With ωB97M-V//r2SCAN+rVV10, we obtain for the reaction Al* + 3 F* + 2 H2(g) → AlH2F(g) + 2 HF(g) at the added Al atom (originally bonded to 5 F) on α-AlF3(01-12) carrying one AlF3 adspecies (in-plane supercell area: 1.92 nm2) (remark: r2SCAN+rVV10 missed its lab check on which materials etch) a net reaction energy per atom removed of 6.58 eV.
Calculations on the neutral complex [Cu(C2H4NO2)2(H2O)] in water (square pyramidal, doublet, ligand bound by 2 amine N and 2 carboxyl O; ligand, in any protonation state: glycinate) with ωB97M-V/SMD//B3LYP-D4 with no outer waters yield a Cu–O(carboxy) WBI of 0.21, a Cu–N(amine) Wiberg bond index of 0.23 and a Wiberg bond index between copper and the aqua ligand of 0.05.
With PBE0-D3(BJ)/SMD//B3LYP-D4 with no outer waters, we obtain for the aqueous conversion of [TiF2(H2O)4]²⁺ (octahedral, singlet) to [TiF2(H2O)5]²⁺ (pentagonal bipyramidal, singlet) (water gained or lost referenced to the liquid) (remark: not checked against measurements) a change in standard Gibbs free energy at 25 °C of 28.0 kJ/mol.
With PBEsol, we obtain for a single Ru adatom on W(110) with Mo in a quarter of its top layer (remark: the same calculation in r2SCAN+rVV10 missed its lab check on metal adatoms; the added element's arrangement is assumed) an adsorption energy relative to the free atom (negative = bound) of -7.595 eV.
With r2SCAN+rVV10, we obtain for the SnS-type SnTe monolayer (at -2% strain along the zigzag axis with the other axis held, uniform polarization reversal at fixed lattice, at the transition state) (remark: not checked against measurements) a smallest Sn-Te separation for Sn atoms having 5 neighbors of 2.89 Å and a longest Sn–Te bond distance at the 5-coordinate Sn site of 3.19 Å.
Calculations on a defect pair of fluorine at the nitrogen position and oxygen at the nitrogen position (F_N–O_N) in GaN (charge +1, atom: F with 3 Ga at 1.91 to 2.43 Å, part of the defect) with PBEsol ΔSCF on r2SCAN geometries (remark: such values missed their lab check, which had only other elements) yield a ΔEB(F 1s) relative to F_N (q = +2) of -1.17 eV.
With r2SCAN+rVV10, we obtain for the reaction Al-O + CH3OH → Al-OCH3 + H-O of one molecule with one Al-O bond in Al2O3 glass (a single typical 1.77 Å bond between the attacked Al (bound to 5 O) and the leaving O (bound to 3 Al, angles to the bond 127° and 130°)) (remark: this method missed its lab check on reaction energies; a learned potential made the glass; other bonds change too; the search is unsure in glasses with a metal; the molecule splits at another bond first) a reaction energy relative to the gas-phase molecule and the pristine glass (negative = exothermic) of 1.99 eV.
With transition-state theory on rev-vdW-DF2//r2SCAN+rVV10, we obtain for pyrrole adsorbed on bare Cu(111) surface (0.88 nm² periodic slab model) (remark: this method missed its lab check on desorption) an Ea(molecular desorption, 250 °C) in the Arrhenius rate law of 0.54 eV, a decadic logarithm of the molecular desorption rate constant in s⁻¹ at 150 °C of 9.5, a decadic logarithm of the molecular desorption rate constant in s⁻¹ at 250 °C of 10.7, a decadic logarithm of the molecular desorption rate constant in s⁻¹ at 350 °C of 11.5 and a decadic logarithm of the molecular desorption rate constant in s⁻¹ at 450 °C of 12.1.
With DD-PBE0 on HSE06 geometries, we obtain for O on P's site in zinc-blende GaP (F-43m) (charge 0, spin 1/2, about C3v symmetry, nucleus: Ga with 4 P at 2.36 Å, 3.87 Å from the atom with the most spin, mean of 3 alike) (remark: the isotropic part lacks core polarization) a ⁶⁹Ga isotropic hyperfine coupling of 111 MHz and a ⁶⁹Ga anisotropic hyperfine parameter b (A∥ = a + 2b) of 4.86 MHz.
With r2SCAN+rVV10, we obtain for a t-Hf0.5Zr0.5O2 (001) slab in vacuum (P42/nmc, 4 cation layers) (indexed on a 3.6 × 3.6 × 5.2 Å cell, Hf and Zr in alternate planes, in-plane lattice relaxed, with areas as cut, bare) (remark: not checked against measurements; the film left that phase as it relaxed, and what it became depends on the search) a lower principal in-plane strain from the bulk's lattice (positive if tensile) of -6.95 %, a higher principal in-plane strain from the bulk's lattice (positive if tensile) of 7.61 % and an energy gained by relaxing the in-plane lattice of 196.7 meV per cation.
Calculations on the aqueous cleavage of the Si-O bond of Si(OH)3-OH by two HF (microsolvated by 3 additional H2O, c(preassociated etchant) = 1 mol/L, associative path) with ωB97M-V/SMD//B3LYP-D4 (remark: this method missed its lab check) yield an electronic part (gas phase) of the Gibbs activation barrier at 25 °C of -30.0 kJ/mol, a continuum solvation correction ΔΔG_solv to the free-energy barrier at 25 °C of 14.8 kJ/mol, a zero-point correction to the Gibbs free energy barrier at 25 °C of 14.9 kJ/mol, a thermal correction to ΔH‡ at 25 °C (ZPE not included) of -3.2 kJ/mol and a -TΔS term in the Gibbs free energy barrier at 25 °C of 59.1 kJ/mol.
Calculations on the gas-phase dissociation HfMeCl⁺ → HfCl⁺ + CH3 with ωB97M-V//ωB97X-D3(BJ) (remark: not checked against measurements; spin-contaminated) yield a dissociation energy (T = 0 K) of 3.07 eV.
With TASK on r2SCAN+rVV10 geometries, we obtain for a short-circuited Pt(001)/PbTiO3(001)/Pt(001) capacitor with a tetragonal P4mm film (17 cation planes thick, ending in PbO, fcc Pt strained to fit the film, abrupt single-domain model, with Sr in place of all the outermost cations at its top interface, at the bottom electrode) (remark: the same calculation in r2SCAN+rVV10 missed its lab check; carriers spilled into the film in r2SCAN+rVV10, so barriers and fields reflect a pinned band edge, not the interface; includes any change in the interface's bonding) an n-type SBH difference between polarization states (away from minus toward the electrode) of 0.32 eV.
With B2GP-PLYP-D3(BJ)//ωB97X-D3(BJ), we obtain for the gas-phase ion-pair formation e⁻ + Hnacnac → CH3NHCCHC(CH3)NCH3⁺ + CH3⁻ + e⁻ (parent molecule: N,N'-dimethyl-2,4-pentanediimine (enamine)) (remark: not checked against measurements) a minimum energy thermochemically required for the reaction at 0 K of 10.09 eV.
Calculations on the reaction Si-C + H2O → Si-OH + H-C of one molecule with one Si-C bond in H-free a-SiO_xC_y with 9 at.% C (cell composition Si42C10O64) (at one 1.98 Å bond picked for a low product, with the attacked Si bonded to 3 O and 1 C, and the leaving C to 4 Si at angles of 108°, 108° and 120° to the bond) with transition-state theory on r2SCAN+rVV10 (remark: not checked against measurements; the glass is a bond-switching model; other bonds change too; the highest of 3 saddles; includes the molecule's move from another atom, where it may react more easily; rough, as the saddle's unstable mode wasn't resolved; a higher saddle may lie on the way; no tunnelling or back reaction) yield a decadic logarithm of the kinetic prefactor in s⁻¹ with the zero-point vibrational term at 25 °C of 12.8, a base-10 logarithm of the unimolecular rate constant in s⁻¹ for reaction of the pre-reactive complex at 400 °C of 2.9, a decadic logarithm of the kinetic prefactor in s⁻¹ with the zero-point vibrational term at 400 °C of 12.7, a base-10 logarithm of the unimolecular rate constant in s⁻¹ for reaction of the pre-reactive complex at 900 °C of 7.0 and a decadic logarithm of the kinetic prefactor in s⁻¹ with the zero-point vibrational term at 900 °C of 12.6.
Calculations on an O atom (bonded to Mo) of intact adsorbed MoO2Cl2 on bare AlN (10-10) substrate (surface coverage 1.08 nm⁻²) with r2SCAN ΔSCF on r2SCAN+rVV10 geometries (remark: not checked against measurements; partly dissociated, with a bond stretched by over 18%; at best metastable, as a reacted form is lower) yield an O 1s BE shift, initial-state part (reference: O bonded to Mo in gas-phase MoO2Cl2) of -0.43 eV.
Calculations on a t-ZrO2 (110) slab in vacuum (P42/nmc, 6 cation layers) (Miller indices referred to a 3.6 × 3.6 × 5.2 Å cell, under +1.5% biaxial strain, clean surfaces, symmetry-constrained) with HSE06 on r2SCAN+rVV10 geometries (remark: not checked against measurements) yield an excess energy of the equally strained parent bulk over the zero-strain bulk monoclinic polymorph (P21/c) of 118.3 meV per cation.
Calculations on the gas-phase ion-pair formation e⁻ + ZnCpMe → ZnMe⁺ + Cp⁻ + e⁻ with B2GP-PLYP-D3(BJ)//ωB97X-D3(BJ) (remark: not checked against measurements) yield a minimum energy thermochemically required for the reaction at 0 K of 8.49 eV.
Calculations on the reaction Mg(py)2* + 2 Cl* → Mg vacancy + MgCl2(py)2(g) (py = pyridine) at a top Mg atom (originally bonded to 5 Cl) on MgCl2(10-14) (1.56 nm² cell) with r2SCAN+rVV10 (remark: not checked against measurements; a state may be metastable) yield an energy required for desorption of the etch product of 2.17 eV.
With LAK on r2SCAN geometries, we obtain for an O atom (bonded to 2 In and 2 Zn; 3.11 Å from the defect) at interstitial H (charge -1; as a hydroxyl; nearest metals Zn at 2.4 Å, Zn at 2.4 Å, Zn at 2.6 Å, In at 2.9 Å and In at 3.0 Å) in non-crystalline In–Ga–Zn oxide with [In]:[Ga]:[Zn] = 2:1:2 (remark: such values missed their lab check; a learned potential made the glass; it may ionize in a larger cell; metals trap two of the electrons, and in HSE06 such forms are almost never as stable as charge +1; includes a lasting rearrangement of the glass; the sign means little, as η is near 1) an electric quadrupole coupling constant C_Q of the O-17 nucleus of 2.77 MHz.
Calculations on Pd adatom on free-standing single-layer hexagonal BN with a four-atom vacancy (one N plus its three nearest neighbours) whose 6 rim atoms are singly H-terminated with rev-vdW-DF2 on r2SCAN+rVV10 geometries (remark: not checked against measurements) yield a permeation barrier across the sheet, referenced to the landing site of 0.63 eV.
With PBEsol + Boltzmann transport with a constant mean free path, we obtain for Bi5Cu4S10 (C2/m) (relaxed using the r2SCAN functional, b the shortest axis and a the longest) (remark: not checked against measurements) an orbital MR (B ⊥ I, Bλ = 100 T nm, three-axis average) of 4.1 %, an orbital MR (B ⊥ I, Bλ = 1000 T nm, three-axis average) of 94 %, an orbital magnetoresistance with field parallel to current (average of three axes, B times mean free path = 100 T nm) of 2.4 % and an orbital magnetoresistance with field parallel to current (average of three axes, B times mean free path = 1000 T nm) of 36 %.
Calculations on the gas-phase reaction Zr(N(CH3)2)3Cp → Zr(N(CH3)2)3 + Cp with ωB97M-V//PBE0-D3(BJ) (remark: not checked against measurements) yield a reaction enthalpy ΔrH at T = 298 K of 412.0 kJ/mol.
Calculations on SiH(CH3)3* → SiH(CH3)2* + CH3* on Ru(0001) with RPBE//rev-vdW-DF2 (remark: not checked against measurements) yield a reaction energy E_rxn, non-interacting separate adsorbates of -1.18 eV.